r2SCAN meta-GGA predicts that Ta4Nb3 [P6/mmm] has a density of 12.90 g/cm³, a mean distance to the nearest neighbour of 2.713 Å, a lattice constant a of 5.213 Å, a lattice constant c of 5.485 Å and a mean distance from Nb to its 4 nearest neighbours of 2.607 Å. r2SCAN meta-GGA predicts that Ba2LuPO6 [Fm-3m] has a lowest optical phonon at the zone centre (negative if imaginary) of 140.2 cm⁻¹, a mean lattice thermal conductivity at 300 K of 9.790 W/(m K) and a mean lattice thermal conductivity at 300 K with a single isotope of each element of 9.834 W/(m K). N12 gives Cs6OTe2 [Fm-3m] (remark: without LO-TO splitting) a highest zone-center phonon frequency of 242 cm-1. HSE06 hybrid DFT gives In3Al3P5Sb [Cm] (remark: without LO-TO splitting) a highest zone-center phonon frequency of 431 cm-1. GGA-PBEsol predicts that HfNb2Mo3 [Cmmm] has a volume of 16.7 Å³/atom. DD-r²SCANH gives YInS3 (yttrium indium sulfide) [Cmc21] (in the ScInS3 lattice) a computed smallest direct gap of 3.308 eV. rev-vdW-DF2 predicts that InGeBiS [P3m1] (remark: doubtful: the gap is so narrow that the bands may be inverted) has a hole mass (harmonic mean over directions) of 0.203 m_e. r²SCAN+D3(BJ) predicts that the Hf-Ru-Ga compound Hf3Ru2Ga [P4/mmm] has a volume of 17.1 Å³/atom. HSE06 hybrid DFT gives Sn2Pb2CGe3 [Pmm2] a formation energy of 0.56 eV/atom. HSE06 hybrid DFT predicts that Cs2YAgBr6 (cesium yttrium silver bromide) [Fm-3m] has a lattice constant a of 11.33 Å, a density of 4.303 g/cm³ and a mean distance to the nearest neighbour of 3.037 Å. r²SCAN+D3(BJ) predicts that Al3InPAsSb2 [Amm2] has a hole mass (harmonic mean over directions) of 0.218 m_e. GGA-PBEsol predicts that the Ru-Sn compound RuSn2 [I4/mcm] (-0.8% equibiaxial strain in (100)) has a lowest optical phonon at the zone centre (negative if imaginary) of 71.21 cm⁻¹. G0W0+BSE gives Ba2LaTaO6 (barium lanthanum tantalum oxide) [C2/m] (-1% equibiaxial strain in (001)) (remark: doubtful) a binding energy of the lowest direct exciton of 0.624 eV and a refractive index at 589 nm with excitons of 2.149. optPBE-vdW gives AuCu5Al2 [I4/mmm] a formation energy of -0.17 eV/atom. MACE-MPA-0 (machine-learned potential) predicts that LuCu2O4 (lutetium copper oxide) [I41/a] has a volume of 10.7 Å³/atom. MS2 predicts that BaAgBiTe3 [P21/m] (remark: doubtful: it includes the strain energy of another functional's geometry) has a formation energy of -0.75 eV/atom. optB86b-vdW gives TiVMoTe6 (titanium vanadium molybdenum telluride) [Cm] (remark: doubtful: it includes the strain energy of another functional's geometry) a formation energy of -0.38 eV/atom. r2SCAN meta-GGA gives CuCdGaTe3 (copper cadmium gallium telluride) [Cm] a hole mass (harmonic mean over directions) of 0.153 m_e, a shear modulus (Hill average) of 21.47 GPa, a Young's modulus (Hill average) of 56.14 GPa, a Poisson's ratio (Hill average) of 0.307 and a longitudinal speed of sound in a polycrystal of 3.637 km/s. HSE06 hybrid DFT predicts that ordered Ta1.5Nb0.5Ru [Amm2] has a density of states within about 0.4 eV of the Fermi level of 0.595 states/eV per atom, a highest zone-centre vibration of the computed cell of 250.1 cm⁻¹ and an energy of mixing from Ta2Ru and Nb2Ru in the I4/mmm structure of -2.998 meV/atom. HSE06+D3(BJ) predicts that Y2InSbTe6 [Cm] has a mean electron effective mass of 0.34 m_e. PET-OMat-S (machine-learned potential) gives the Hf-Fe-Ga compound HfFeGa5 [P4/mmm] a lowest optical phonon at the zone centre (negative if imaginary) of 93.59 cm⁻¹. r²SCAN+rVV10 predicts that Na4GaI3Cl2 [Cm] has a formation energy of -1.57 eV/atom. HSE03 gives the V-Cu compound VCu3 [I4/mmm] a density of states within about 0.4 eV of the Fermi level of 0.507 states/eV per atom. SevenNet-l3i5 (machine-learned potential) predicts that MgLa2YN (magnesium lanthanum yttrium nitride) [P4/mmm] has a lowest optical phonon at the zone centre (negative if imaginary) of -113.1 cm⁻¹. PET-OMat-S (machine-learned potential) gives Ba4N2HBr [R-3m] a formation energy of -0.88 eV/atom. r2SCAN meta-GGA gives MoP2 (molybdenum phosphide) [Cmc21] (under uniaxial strain of -0.5% in the [100] direction) a density of states within about 0.2 eV of the Fermi level of 0.156 states/eV per atom, an energy relative to the unstrained cell of 0.316 meV/atom and a uniaxial stress, positive in tension of -1.410 GPa. GGA-PBEsol predicts that the Zn-Sc-Pd compound Zn2ScPd2 [C2/m] has a lowest optical phonon at the zone centre (negative if imaginary) of 86.11 cm⁻¹. r²SCAN+rVV10 gives FeAuF6 (iron gold fluoride) [R-3] (remark: doubtful: it relaxed to a cell whose proportions differ from the given one's by over 8%) a volume of 12.8 Å³/atom. BEEF-vdW gives InAl3Sb3As [P3m1] a formation energy of -0.16 eV/atom. HSE06 hybrid DFT gives Hf2Nb2C3N [Pmmm] a density of states within about 0.2 eV of the Fermi level of 0.192 states/eV per atom. GGA-PBEsol predicts that LiLuSTe [P3m1] has a volume of 24.9 Å³/atom. HSE06+D3(BJ) predicts that ordered LaSe0.75S0.25At [Cm] has a computed band gap of 2.91 eV.